Relaxed structures from a DFT study of the aqueous oxidation of the Ge-Ge bond of GeH2(GeH3)-GeH3 (a cluster model of germanium) by HO2⁻; 1 further explicit water, one-step oxidation

They can include metastable forms and fragments. Learned potentials proposed many of the starting structures.

The reactants' complex (3 Ge, 11 H and 3 O atoms, charge -1, singlet), relaxed in B3LYP-D4 in a continuum of water:
17
pbc="F F F"
Ge -0.25 -0.797 1.976
Ge 0.303 1.218 0.725
Ge 2.432 0.978 -0.431
O -3.062 -0.533 -0.558
O -2.622 -0.317 -1.949
O -0.401 -1.587 -2.106
H -1.665 -0.71 2.587
H -0.187 -2.042 1.07
H 0.757 -0.989 3.13
H 0.383 2.416 1.699
H -0.811 1.534 -0.298
H 3.565 0.718 0.585
H 2.788 2.246 -1.236
H 2.388 -0.215 -1.41
H -2.6 0.17 -0.072
H -1.285 -1.061 -2.027
H 0.267 -1.028 -1.684

The products' complex (3 Ge, 11 H and 3 O atoms, charge -1, singlet), relaxed in B3LYP-D4 in a continuum of water:
17
pbc="F F F"
Ge -2.008 -0.294 0.618
Ge -1.375 -0.346 -1.738
Ge 2.1 -0.638 1.277
O 1.908 0.176 -0.28
O 0.311 -0.974 -1.94
O 0.757 2.501 -0.246
H -1.311 0.857 1.368
H -3.534 -0.099 0.748
H -1.629 -1.621 1.306
H -2.246 -1.33 -2.548
H -1.462 1.058 -2.387
H 1.49 0.214 2.423
H 1.389 -2.018 1.264
H 3.604 -0.868 1.593
H 0.951 -0.53 -1.272
H 1.204 1.585 -0.236
H -0.148 2.327 0.051
